Calculated properties

Cs3LaBi2Se6 in C2/m was studied in HSE, where its calculated band gap equals 2.59 eV.

Within r²SCAN, Ti5VCo6 in Immm is found to have a calculated band gap of 0.00 eV.